First-principles data

Formula	Symmetry	Functional	Remark	Result
Ag$_{2}$Al$_{2}$GaNiTi$_{3}$	Amm2, No. 38	SevenNet-0 (machine-learned potential)	doubtful: it relaxed to a cell whose proportions differ from the given one's by over 8%	formation energy -0.30 eV atom⁻¹
Na$_{2}$Ni$_{2}$PdSe$_{4}$	C2/m, No. 12	r2SCAN	-	hole conductivity effective mass (directional harmonic mean) 1.267 mₑ; highest Γ-point phonon frequency of the simulation cell 309.2 cm^-1; formation energy referenced to the Fmmm phases of Na$_{2}$Pd$_{3}$Se$_{4}$ and Na$_{2}$Ni$_{3}$Se$_{4}$ -3.802 meV per atom